[r²SCAN+rVV10 with HSE06 band edges] LiO(0001)/ZnSnP2(101) heterointerface: VBO (LiO − ZnSnP2) = -0.16 eV, CBO (LiO − ZnSnP2) = 2.49 eV
[r²SCAN+rVV10] Pb(111) on Ti-ended PbTiO3(100) (tetragonal perovskite structure): interlayer distance at the interface = 2.77 Å
[r²SCAN+rVV10] F-43m CuBr(100) on P-4m2 InGaAs2(001) [zincblende (100)], fit 3 (remark: not checked against measurements): VBO (CuBr − InGaAs2) = 0.66 eV, CBO (CuBr − InGaAs2) = 1.29 eV
[DFT (r2SCAN)] O as an interstitial at the interface of NiGe(212) on Ge(001), 1.55×10¹⁴ per cm² (remark: another sort of site lies lower; the Fermi level reaches a band edge; an idealized interface; this method failed its lab check): change in n-type Schottky barrier height (doped − undoped) = -0.01 eV
[hybrid DFT (HSE06)] AlAs(110)/InGaP2(100) [zincblende (110)] heterointerface, lattice match 2 (remark: not checked against measurements): VBO (AlAs − InGaP2) = -0.17 eV, CBO (AlAs − InGaP2) = 0.02 eV
[r²SCAN+rVV10] monolayer Bi2Se3 on TiSe2: energy per unit area to separate the interface into unrelaxed slabs = 0.249 J m⁻², equilibrium interlayer distance d_eq = 3.327 Å, contact work function = 5.522 eV, VL shift on addition of the two-dimensional layer = -0.101 eV
[r²SCAN+rVV10] Al(001) on Al2O3(100) (β-gallia structure) (remark: this method failed a lab check: a work of adhesion's change between two substrates): W_sep = 0.31 J m⁻², min(W_sep, 2γ_metal) = 0.31 J m⁻², contact angle (CA) = 138 degrees; vs expt.: Al on Al2O3: work of adhesion 0.95 J/m² (liquid metal, at metal's melting point)
[r²SCAN+rVV10 with HSE06 band edges] SiC(110) [F-43m]/cubic GaN(110) heterointerface: VBO (SiC − GaN) = 0.63 eV, CBO (SiC − GaN) = -0.15 eV; vs expt.: the interface of GaN with SiC: valence band offset 0.48 eV (in size, (0001) face, type II, capacitance-voltage); the interface of SiC with GaN: conduction band offset 0.62 eV (in size, on 6H-SiC, type-II)